First-principles data

ordered SrHf0.5Ti0.5O3 (I4/m), neutral vacancy on the Sr sublattice (VSr), 40-atom cell by DFT (PBEsol) → average outward relaxation of the first-neighbor shell around the defect 0.112 Å, displacement d_max of the most displaced host atom 0.232 Å
chalcopyrite ZnSnAs2(110) surface, 8.3 Å film by optB88-vdW → surface energy 0.68 J m⁻²
ordered Ga0.5Al0.5N (P3m1), Pb-on-Al substitution (PbAl) (site 2 of 2), 1 in 8 by r²SCAN+D3(BJ) (remark: doubtful: it includes the strain energy of another functional's geometry) → substitution energy E_sub 6.73 eV
ordered CdI0.75Br0.75Cl0.5, 2D slab by r²SCAN+D3(BJ) → calculated VBM–CBM gap 3.16 eV
In5GaSe6 (Cm) by r²SCAN+D3(BJ) → hole effective mass (harmonic mean over directions) 0.239 m0
rock-salt NbC (Fm-3m) by DFT (PBE) → average DOS within approximately ±0.2 eV of the Fermi level 0.372 states/eV per atom, average Fermi velocity 8.005 10⁵ m/s
SrPbHfZrO6 (R3m) by SevenNet-0 (machine-learned potential) → atomic volume 14.7 A^3/atom
Nb3Sn, (111) film, about 7 Å thick, with Zn for the outermost Sn by DFT (PBEsol) → average DOS within approximately ±0.2 eV of the Fermi level 1.407 states/eV per atom